Formula & System & Functional & Remark & Dissociation energy at 0 K [eV] \\
\hline
the gas-phase dissociation ZrCp(NH2) → Zr(NH2) + Cp & - & CCSD(T)//ωB97X-D3(BJ) & not checked against measurements; a ground state's spin is unsure & 4.50 \\
gas-phase dissociation Hacac → CH3CCHC(O)CH3 + OH & parent molecule: acetylacetone (enol) & CCSD(T)//ωB97X-D3(BJ) & not checked against measurements & 5.08 \\
Ru(C2H4)(CO)2 + CO dissociation channel of the isolated Ru(C2H4)(CO)3 molecule & - & r2SCAN-D4//ωB97X-D3(BJ) & not checked against measurements & 1.78 \\
gas-phase dissociation pyrazine → C4H3N2 (SMILES [c]1cnccn1) + H & - & CCSD(T)//ωB97X-D3(BJ) & not checked against measurements & 4.59 \\